DFT results

- SiC (Pmc21), ion: Cu, by: interstitial, directions: 1: r2SCAN (on a learned potential's structures, which DFT didn't relax again where its forces were small, with any size correction from that potential's own relaxations) interstitial Cu migration barrier along the lowest-energy path 2.74 eV
- tetragonal Zr2HfO6 (P42/nmc), ion: Cu, by: interstitial, directions: 1: r2SCAN (on a learned potential's structures, which DFT didn't relax again where its forces were small, with any size correction from that potential's own relaxations) interstitial Cu migration barrier along the lowest-energy path 1.40 eV
- In2Si2O7 (C2/m): r2SCAN (on a learned potential's structures, which DFT didn't relax again where its forces were small, with any size correction from that potential's own relaxations) interstitial Cu migration barrier along the lowest-energy path 0.63 eV
- trigonal Bi2Ca4O9 (P-3c1): r2SCAN (on a learned potential's structures, which DFT didn't relax again where its forces were small, with any size correction from that potential's own relaxations) interstitial Cu migration barrier along the lowest-energy path 0.68 eV
- rhombohedral TiAl6NiO12 (R-3), ion: Cu, by: interstitial, directions: 1: r2SCAN (on a learned potential's structures, which DFT didn't relax again where its forces were small, with any size correction from that potential's own relaxations) interstitial Cu migration barrier along the lowest-energy path 2.27 eV
- Ba2CdHfO5 (Pnma): r2SCAN (on a learned potential's structures, which DFT didn't relax again where its forces were small, with any size correction from that potential's own relaxations) (remark: here with no correction for the supercell's size) interstitial Cu migration barrier along the lowest-energy path 1.02 eV
- cubic Ni2Tb2O7 (Fd-3m), ion: Cu, by: interstitial, directions: 1: r2SCAN (on a learned potential's structures, which DFT didn't relax again where its forces were small, with any size correction from that potential's own relaxations) interstitial Cu migration barrier along the lowest-energy path 2.75 eV
- GaAl3O6 (R3), ion: Cu, by: interstitial, directions: 1: r2SCAN (on a learned potential's structures, which DFT didn't relax again where its forces were small, with any size correction from that potential's own relaxations) interstitial Cu migration barrier along the lowest-energy path 1.25 eV
- magnesium aluminate spinel, ion: Cu, by: interstitial, directions: 1: r2SCAN (on a learned potential's structures, which DFT didn't relax again where its forces were small, with any size correction from that potential's own relaxations) (remark: here with no correction for the supercell's size) interstitial Cu migration barrier along the lowest-energy path 0.18 eV
- orthorhombic CrAsO4 (chromium arsenate) (Cmcm), ion: Cu, by: interstitial, directions: 1: r2SCAN (on a learned potential's structures, which DFT didn't relax again where its forces were small, with any size correction from that potential's own relaxations) interstitial Cu migration barrier along the lowest-energy path 2.39 eV
- Y2V2Si3O12 (I-42d): r2SCAN+U+rVV10 (on a learned potential's structures, which DFT didn't relax again where its forces were small, with any size correction from that potential's own relaxations) interstitial Cu migration barrier along the lowest-energy path 3.73 eV